Au6GaY2 in No. 164 | r²SCAN | CIE 1976 lightness: 88 | CIE a*: -4 | b*: 10 | CIELAB chroma: 11
F6Rb2Si in No. 225 | GW (G0W0@r2SCAN) | calculated E_gap: 12.51 eV
Ni2PdZn3 in P4/mmm | r²SCAN | ρ × λ (worst axis): 12.4 ×10⁻¹⁶ Ω m²
BiGa2La in No. 123 | r2SCAN+rVV10 | reflectivity for light of wavelength 450 nm: 63 % | reflectivity for light of wavelength 550 nm: 69 % | reflectivity for light of wavelength 633 nm: 76 % | reflectivity for light of wavelength 650 nm: 76 %
CaInP in No. 156 | r2SCAN+rVV10 | in-plane electron effective mass m*_ab: 0.40 m0 | effective electron mass in the c direction: 0.41 m0
Cs4GeBr6 in R-3c | r2SCAN+rVV10 shifted to the HSE06 gap | static refractive index n(0): 1.83 | ε_∞: 3.35 | refractive index at a wavelength of 589 nm: 1.89 | zero-frequency electronic birefringence Δn(0): 0.010 | birefringence value (Δn) at λ = 589 nm: 0.010 | Abbe number: 20
ScSnY in No. 129 | r²SCAN | partial DOS of Y 4d states at E_F per eV and Y atom: 0.95 | partial DOS of Sc 3d states at E_F per eV and Sc atom: 0.77 | partial DOS of Sn 5s states at E_F per eV and Sn atom: 0.003 | partial DOS of Sn 5p states at E_F per eV and Sn atom: 0.13
CsMo3O9 in No. 12 | r2SCAN+U | net magnetic moment μ: 0.00 Bohr magnetons per atom
Al6Rh5 in No. 71 | r²SCAN | Rh 4d electron count per atom (filled states): 8.5 | Rh 4d-band center vs. E_F (occupied states): -3.25 eV | Al 3p electron count per atom (filled states): 2.0 | Al 3p-band center vs. E_F (occupied states): -4.24 eV
Ag4Al3MgY2 in No. 115 | r²SCAN | Ag–Al nearest-neighbor distance: 2.49 Å | Mg–Ag nearest-neighbor distance: 2.67 Å | Y–Al nearest-neighbor distance: 3.27 Å
NSn2Ti4 in No. 55 | r²SCAN | DOS at the Fermi level: 0.84 per eV per atom
PPd2 in No. 62 | r²SCAN | bandwidth of hyperbolic dispersion: 0.00 eV | absorptive part ε_2 of the interband dielectric function averaged from 800 to 2500 nm: 34